Q: What does r²SCAN give for a neutral Sr vacancy in Sr2P2S6 (P21/c) (Sr-rich)?
A: The formation enthalpy is 8.24 eV.

Task: estimate the HSE result for interstitial nitrogen in Hf3 N4 (C2/m) (remark: further charges may be stable).
Answer: (−/0) defect level above the top of the valence band 1.83 eV and (−/0) defect level below the bottom of the conduction band 0.05 eV

Q: What does HSE give for a missing yttrium atom in Al3 N4 Y1 (Cm)?
A: The E$_{ZPL}$ (hole capture, initial charge -1) is 2.24 eV, the d$_{FC}$ (hole capture, initial charge state -1) is 1.13 eV, the mean energy of the phonons coupled to hole capture by a centre of charge -1 is 82 meV, the Huang–Rhys factor (lower bound) for hole capture in the -1 charge state is 13.8, the classical energy barrier for hole capture by multiphonon emission at charge -1 is 0.27 eV and the PL band maximum ħω_max for radiative capture of a VBM hole in charge state -1 is 1.11 eV.

Task: estimate the r²SCAN result for the (101) B2 Ge1 Mn5 surface (I4/mcm) (terminated by half a layer of Mn over Mn and B).
Answer: directionally averaged tensile surface stress 1.0 N/m

Q: What does r2SCAN with HSE06 band edges give for lithium replacing magnesium in rutile MgF$_2$ (P4$_2$/mnm) (in the growth that favours it most) (remark: further charges may be stable)?
A: The energy of defect formation with the Fermi level at the gap centre is -0.89 eV.

Q: What does r2SCAN+rVV10 with HSE06 band edges give for N on S's site in HgIn4P4S (R3m) (in the growth that favours it most)?
A: The energy of defect formation with the Fermi level at the gap centre is 3.12 eV.

Q: What does r2SCAN with HSE06 band edges give for N on O's site in SrVO2(SeO3)F (Pbca) (site 8c at 0.23 0.04 0.06, in the growth that favours it most) (remark: further charges may be stable)?
A: The energy of defect formation with the Fermi level at the gap centre is 4.13 eV.

Task: estimate the r2SCAN+rVV10 result for the (10-1) Nb1 S4 surface (C2/c) (terminated by S over 2 S and S, from the bulk band edges).
Answer: E$_{vac}$ − E$_{CBM}$ 3.81 eV

Task: estimate the r2SCAN+rVV10 result for the (010) Sb1 Te2 Y3 surface (Immm) (terminated by Sb1 Te2 Y3 over Sb1 Te2 Y3).
Answer: displacement of surface yttrium atoms away from the middle of the slab -0.20 angstrom, displacement of surface antimony atoms away from the middle of the slab 0.19 angstrom and displacement of surface tellurium atoms away from the middle of the slab 0.28 angstrom

Q: What does r²SCAN give for the (100) Co1 Fe7 surface (Im-3m) (terminated by Fe$_3$Co over 4 Fe)?
A: The WF is 3.71 eV.

Task: estimate the r2SCAN+rVV10 result for a random mixed crystal of (Bi$_x$In$_{1-x}$)$_2$Se$_3$ (x = 0.639) (R-3m).
Answer: average volume per atom 27.9 Å^3/atom

Q: What does r2SCAN+U give for the (11-1) surface of NaFeZr2F11 (C2/m) (ending in FeF2 over F, from the bulk band edges)?
A: The valence band maximum below the vacuum level is 5.88 eV.

Q: What does r2SCAN with HSE06 band edges give for a lithium interstitial in β-BeO (in the growth that favours it most)?
A: The energy of defect formation with the Fermi level at the gap centre is 1.44 eV.

Task: estimate the RPA+ on r2SCAN's orbitals result for zinc hopping between interstitial positions in O2 Si1 (α-quartz, q = +2) (remark: this method missed its lab check).
Answer: E$_m$ along [0 0 1] 0.12 eV

Q: What does r²SCAN give for a random mixed crystal of (Lu$_x$Gd$_{1-x}$)$_2$O$_3$ (x = 0.125) (Ia-3)?
A: The site-averaged size of the atomic-sphere spin moment on gadolinium is 6.85 μB.

Q: What does CCSD(T) embedded in RPA+ give for tin vacancy ($\mathrm{v_{Sn}}$) diffusion in O2 Sn1 (rutile, q = -4) (remark: In 72 sites r2SCAN's value is 2.70 eV, so it may not be converged with the cell's size; r2SCAN's value in the smaller cell, where this and the later corrections are taken, differs from the larger cell's by 0.26 eV; not checked against measurements)?
A: The single-hop diffusion barrier at the shortest hop distance of 3.20 Å is 2.48 eV.

Task: estimate the r²SCAN result for the (001) surface of Mg2AgSn (P4/mmm) (ending in half a plane of Sn over Mg).
Answer: directionally averaged tensile surface stress 0.4 N/m

Task: estimate the r2SCAN+U result for the (010) Cl1 Cs1 Mn2 O7 V2 surface (Pma2) (terminated by half a layer of Mn$_2$Cl$_2$ over Cs).
Answer: occupied surface-state level above the bulk VBM 0.48 eV, depth of empty surface states below the conduction band minimum 0.30 eV and directionally averaged tensile surface stress -0.2 N/m

Q: What does r2SCAN with HSE06 band edges give for tin replacing gallium in Ba1 Ga2 O8 Si2 (C2/c) (site 8f at 0.08 0.12 0.53) (remark: further charges may be stable)?
A: The E$_{ZPL}$ (hole capture, initial charge -1) is 4.15 eV, the d$_{FC}$ (hole capture, initial charge state -1) is 1.47 eV, the mean energy of the phonons coupled to hole capture by a centre of charge -1 is 57 meV, the classical energy barrier for hole capture by multiphonon emission at charge -1 is 1.21 eV, the PL band maximum ħω_max for radiative capture of a VBM hole in charge state -1 is 2.68 eV and the PL band width W(300 K) for hole capture by the -1 state is 0.76 eV.

Task: estimate the r²SCAN result for a neutral Ti vacancy in Ti3AlC (Pm-3m) (Ti-rich).
Answer: formation enthalpy 2.97 eV

Task: estimate the r²SCAN result for C1 Hf3 N2 (Immm).
Answer: formation energy -1.68 eV per atom

Q: What does PBE0 give for Mg on Zr's site next to Nb on Zr's site in monoclinic ZrO2 (P21/c) (remark: the host may rearrange around Mg_Zr–Nb_Zr(+1))?
A: The (−/+) defect level above the top of the valence band is 1.53 eV.

Task: estimate the r²SCAN result for the (011) F5 Sb1 Sr1 surface (Pbcm) (terminated by F over 2 F).
Answer: depth of empty surface states below the conduction band minimum 1.00 eV and directionally averaged tensile surface stress 0.8 N/m

Q: What does PBE0 give for beryllium replacing boron next to beryllium replacing boron in zincblende BN?
A: The binding energy E$_b$ ($\mathrm{Be_{B}}$′ + $\mathrm{Be_{B}}$′ → ($\mathrm{Be_{B}}$-$\mathrm{Be_{B}}$)′′, positive means attraction) is -0.80 eV.